Task: estimate the LAK on r2SCAN geometries result for a Zn atom (bonded to 4 O; 3.83 Å from the defect) at interstitial H (charge -1; as H on metal; nearest metals Zn at 1.7 Å, Zn at 1.8 Å, Zn at 2.8 Å, Zn at 3.3 Å and Zn at 3.4 Å) in amorphous Ga-Zn oxide (Ga:Zn = 1:5) (remark: such values missed their lab check; a learned potential made the glass; usually not the lowest form at this charge; the sign means little, as η is near 1).
Answer: ⁶⁷Zn quadrupole coupling C_Q (eQV_zz/h) 25.9 MHz